Simulation summary

| compound | symmetry | system | functional | remark | result |
|---|---|---|---|---|---|
| the gas-phase dissociative ionization e⁻ + Ge(OH)(dmap) → Ge(dmap)⁺ + OH + 2 e⁻ | - | dmap: 1-dimethylamino-2-propoxo | ωB97M-V//ωB97X-D3(BJ) | not checked against measurements | 0 K thermochemical limit for the reaction 9.60 eV |
| amorphous SiO2 with 4.1 OH per 100 Å² of surface | - | dicarbonyl(cyclopentadienyl)cobalt adsorbed, 1.45 nm² cell | transition-state theory on optB88-vdW//r2SCAN+rVV10 | not checked against measurements; one patch of a glass that a learned potential made; the slab has a lower form | kB T² d ln k_des/dT for molecular desorption at 250 °C 1.01 eV; decadic logarithm of the molecular desorption rate constant in s⁻¹ at 150 °C 5.5; decadic logarithm of the molecular desorption rate constant in s⁻¹ at 250 °C 7.8; decadic logarithm of the molecular desorption rate constant in s⁻¹ at 350 °C 9.3; decadic logarithm of the molecular desorption rate constant in s⁻¹ at 450 °C 10.4 |
| organosilicate glass (SiCOH) with one methyl group to each Si (modelled as Si22C22O33H66) | - | reaction Si-CH3 + HCl → Si-Cl + CH4 of one molecule with one Si-CH3 bond, at one 1.84 Å bond picked as typical, with the attacked Si bonded to 3 O and 1 C, and the leaving C to 3 H and 1 Si at angles of 110°, 111° and 112° to the bond | r2SCAN on r2SCAN+rVV10 geometries | not checked against measurements; the glass is a bond-switching model | encounter complex energy relative to the infinitely separated molecule and glass -0.20 eV |
| diamond cubic Si | Fd-3m | Cd on Si's site, in its lowest form at each charge | DD-r2SCAN | the spin is unsure | relaxation volume ΔV_rel of the 0 charge state 10.2 Å3; dE_f/dε for biaxial strain in the (001) plane, tension positive, q = 0 -80 meV/%; strain sensitivity of the defect formation energy under [110] uniaxial tensile stress, signed minimum over orientations (q = 0) -66 meV/%; strain sensitivity of the defect formation energy under [110] uniaxial tensile stress, signed maximum over orientations (q = 0) -9 meV/% |